Calculated properties

compound  space group  system  theory  computed band gap [eV]
rhombohedral FrKI$_{2}$  R-3m  (10-10)-oriented surface, 9.0 Å slab  HSE  3.46